Simulation summary

Q: What does r²SCAN give for NaAg2GaCl6 (space group R3) (remark: without LO-TO splitting)?
A: The highest phonon wavenumber at q = 0 (without LO–TO splitting) is 286 1/cm.